Formula	Symmetry	System	Theory	Average DOS within approximately ±0.4 eV of the Fermi level [states/eV per atom]
tetragonal Ba2MgAu4Zn3	P-4m2	neutral Ba vacancy (VBa), 30-atom cell	HSE	0.400